First-principles data

La5Mn3N8 (Cmcm) | DFT (r2SCAN) | ΔHf -1.2 eV atom⁻¹
(100)-oriented monoclinic MnYSiO5 surface (C2/c, No. 15) | DFT (r2SCAN) | VBM depth below vacuum 5.8 eV